First-principles data

* dissociative electron attachment to gas-phase CHBr$_{2}$ yielding CHBr⁻ + Br: r2SCAN-D4//ωB97X-D3(BJ) (remark: not checked against measurements) thermochemical threshold energy at 0 K 1.63 eV
* aluminium antimonide (AlSb) in #216, (111) intrinsic stacking fault, p = 10×10²⁰ cm⁻³: r²SCAN expansion normal to the fault 0.038 Å
* CHCC(a) → CCC(a) + H(a) on the Al-terminated (110) face of Al$_{3}$Ta: harmonic transition-state theory on optB88-vdW//rev-vdW-DF2 (remark: the same calculation in rev-vdW-DF2 missed its lab check on barriers) log10 of the forward rate constant in s⁻¹ (200 °C) -3.5, log10 of the forward rate constant in s⁻¹ (300 °C) -0.5, log10 of the forward rate constant in s⁻¹ (400 °C) 1.6, log10 of the backward rate constant in s⁻¹ (300 °C, per site at unit coverages) 1.7
* amorphous oxide of In and Zn in the atomic ratio 1:3, O atom (bonded to 4 Zn; 2.71 Å from the defect) at an O vacancy (charge 0; the missing O was bonded to 2 In and 1 Zn; nearest metals Zn at 1.6 Å, In at 1.9 Å, In at 2.3 Å, Zn at 2.7 Å and Zn at 3.1 Å): r²SCAN (remark: not checked against measurements; a learned potential made the glass; it may ionize in a larger cell; with the core hole its sign may differ) initial-state O 1s binding-energy shift (relative to its element's mean in the defect-free film) -0.17 eV, initial-state O 1s binding-energy shift (relative to the same atom without the defect) 0.24 eV
* amorphous oxide of In and Ga in the atomic ratio 3:1, O atom (bonded to 4 In; 3.47 Å from the defect) at an O vacancy (charge +2; the missing O was bonded to 3 In and 1 Ga; nearest metals In at 2.2 Å, Ga at 2.3 Å, In at 2.3 Å, In at 2.8 Å and Ga at 3.1 Å): HSE06 on r2SCAN geometries (remark: such values missed their lab check; a learned potential made the glass; the sign means little, as η is near 1) quadrupole coupling C_Q of ¹⁷O -3.70 MHz
* hydroxylated (101) face of α-cristobalite SiO$_{2}$ with 4.9 OH nm⁻² present as single silanols, band of the Zr-Cl stretch of Cl bonded to Zr (mixed with the skeletal bend at Hf bonded to five O; one mode per cell) at the reacting site after the step Hf-O-H* + ZrCl4 → Hf-O-ZrCl3* + HCl (earlier: HfCl4 binds at O-H and loses Cl as HCl, then H2O replaces the grafted group's Cl with OH, releasing HCl (three times)), cell covering 1.6 square nanometres: r2SCAN+rVV10 (remark: such values missed their lab check in r2SCAN+rVV10; the product may have lower forms; less sure, as it couples to atoms that were held) harmonic wavenumber 309 cm-1
* bixbyite In2O3 in Ia-3, Ge on In's site next to N on O's site, charge 0, on the In site with 6 O at 2.18 Å, atom: In with 1 N at 2.15 Å and 5 O at 2.15 to 2.26 Å, 2.1 Å from the defect: HSE06 ΔSCF on r2SCAN geometries (remark: such values missed their lab check, which had only other elements) core-level In 3d binding-energy shift (relative to the same site in the perfect crystal) -0.29 eV, core-level In 3d binding-energy shift (relative to the mean over In's sites in the perfect crystal) -0.27 eV
* pentamolybdenum trisilicide (Mo$_{5}$Si$_{3}$) in #140, $\mathrm{C_{Si}}$, 4a sublattice of Si: RPBE + defect scattering theory (remark: not checked against measurements) residual resistivity in the dilute limit (averaged over directions) 12.6 μΩ cm per at.%
* amorphous SiO$_{2}$ with an amorphous Al$_{2}$O$_{3}$ overlayer, Al atom (bonded to 3 O at 1.73 to 1.87 Å and 1 Al at 2.58 Å; 1.2 Å from the defect's centre; 3.8 Å into the amorphous Al2O3 from the interface) at an O vacancy (charge 0; 4.4 Å into the amorphous Al2O3 from the interface) in a stack: HSE06 ΔSCF (remark: atoms' shifts narrowly missed their lab check; one small model of the interface; includes a wider rearrangement of the stack; atoms move off their sites; the frozen core made Al's shifts 12% off in test molecules) core-level Al 2p binding-energy shift (relative to the mean line inside the amorphous Al2O3 without the defect) -1.01 eV
* a 6-atom Cu cluster on bare GaAs(110), unreacted with the surface: GGA-PBEsol (remark: the same calculation in r2SCAN+rVV10 missed its lab check; an atom lies within the surface; a larger cell may hold a lower, longer shape; rests on an intact structure that is metastable against reacting with the surface; the flat form isn't level) energy of the heaped or upright form less the flat-lying form -0.60 eV
* gas-phase dissociative electron attachment e⁻ + GaMe(O2CH) → Ga(O2CH)⁻ (rearranged) + CH3: ωB97M-V//ωB97X-D3(BJ) (remark: not checked against measurements) thermochemical threshold energy at 0 K 0.95 eV
* clean germanium (001) 2×1 surface under an equibiaxial in-plane strain of +1.5%, reaction SiH2Cl2(g) → SiHCl2* + H* (dissociative adsorption) at the two atoms of one dimer (bare Ge and bare Ge), cell cross-section 2.64 nm² parallel to the surface: r2SCAN+rVV10 zero-point correction to the activation barrier (from the adsorbed state) -0.04 eV, zero-point correction to the transition-state energy (relative to the separated reactants) -0.04 eV, zero-point correction to the adsorption energy before reaction 0.00 eV, zero-point correction to the reaction energy (from the separated reactants to the product) 0.00 eV